Simulation summary

formula & symmetry & case & method & remark & result & experimental value \\
\hline
RhBiS & P2$_1$3 & - & rSCAN & - & calculated maximum bandgap in the neighbourhood of the Fermi energy 0.561 eV; calculated HOMO-LUMO gap 0.561 eV & - \\
ferroelectric LiNbO$_3$ & - & lanthanum substituting for niobium (LaNb), 1 of 8 replaced & HSE06 & - & calculated maximum bandgap in the neighbourhood of the Fermi energy 2.176 eV; calculated HOMO-LUMO gap 2.176 eV; net magnetic moment of the simulation cell (spin only) 2 Bohr magnetons; largest local magnetic moment (spin contribution) 0.622 Bohr magnetons & undoped LiNbO3 (trigonal, R3c): band gap = 4.0 eV \\
CsCaP & P4/nmm & - & HSE06 & - & calculated maximum bandgap in the neighbourhood of the Fermi energy 2.401 eV; calculated HOMO-LUMO gap 2.401 eV & - \\
Mg2AgInS4 & Cm & neutral Mg vacancy (site 2 of 2), 32-atom cell & r2SCAN+D3(BJ)-ATM & doubtful: the moment doesn't fit the electron count, so bands are partly filled on this k-mesh & calculated maximum bandgap in the neighbourhood of the Fermi energy 0.974 eV; calculated HOMO-LUMO gap 0.000 eV & - \\
GaAl4BN6 & P3 & - & GW (G0W0@r2SCAN) & - & calculated maximum bandgap in the neighbourhood of the Fermi energy 5.650 eV; calculated HOMO-LUMO gap 5.650 eV & - \\
Mg2Cd4Se3Te3 & Cm & - & LDA & - & calculated maximum bandgap in the neighbourhood of the Fermi energy 0.448 eV; calculated HOMO-LUMO gap 0.448 eV & - \\
GaAl3P2As2 & P-4m2 & Ge substituting for Al (next to 4 As), 1 in 12 & TPSS & - & calculated maximum bandgap in the neighbourhood of the Fermi energy 1.007 eV; calculated HOMO-LUMO gap 0.000 eV & - \\
Mg$_2$MoInO$_6$ & R3 & lithium substituting for magnesium (LiMg) (site 1 of 2), 1 of 8 replaced & HSE06 & - & calculated maximum bandgap in the neighbourhood of the Fermi energy 1.968 eV; calculated HOMO-LUMO gap 1.640 eV; net magnetic moment of the simulation cell (spin only) 3 Bohr magnetons; largest local magnetic moment (spin contribution) 0.549 Bohr magnetons & - \\
CaZrF$_6$ & Cmme & strontium substituting for calcium (SrCa), 1 of 4 replaced & mBEEF & - & calculated maximum bandgap in the neighbourhood of the Fermi energy 7.090 eV; calculated HOMO-LUMO gap 7.090 eV & - \\
InAl$_3$P$_3$As & P1 & germanium substituting for aluminum (GeAl) (site 2 of 3), 1 of 12 replaced & HSE06 & - & calculated maximum bandgap in the neighbourhood of the Fermi energy 1.949 eV; calculated HOMO-LUMO gap 0.000 eV & - \\
WCl$_2$Br$_2$ & Immm & - & HSE06 & - & calculated maximum bandgap in the neighbourhood of the Fermi energy 1.109 eV; calculated HOMO-LUMO gap 0.905 eV & - \\
Al2 Ga1 In1 P4 & P-4m2, No. 115 & neutral vacant In site (Vac_In), 32-atom cell & r2SCAN+D4 & doubtful: the moment doesn't fit the electron count, so bands are partly filled on this k-mesh & calculated maximum bandgap in the neighbourhood of the Fermi energy 0.823 eV; calculated HOMO-LUMO gap 0.000 eV & - \\
ZrSnPtSe$_6$ & P3m1 & - & r2SCAN+D3(BJ) & - & calculated maximum bandgap in the neighbourhood of the Fermi energy 0.223 eV; calculated HOMO-LUMO gap 0.223 eV & - \\
BaCuO6I & P312 & - & r2SCANh & - & calculated maximum bandgap in the neighbourhood of the Fermi energy 2.184 eV; calculated HOMO-LUMO gap 2.184 eV; largest local magnetic moment (spin contribution) 1.065 Bohr magnetons & - \\
Rb$_2$ThPbS$_4$ & P2/m & strontium substituting for lead (SrPb), 1 of 4 replaced & HSE06 & - & calculated maximum bandgap in the neighbourhood of the Fermi energy 2.716 eV; calculated HOMO-LUMO gap 2.716 eV & - \\
Ag$_2$Al$_2$Se$_3$Te & C2 & - & HSE06 & - & calculated maximum bandgap in the neighbourhood of the Fermi energy 2.180 eV; calculated HOMO-LUMO gap 2.180 eV & - \\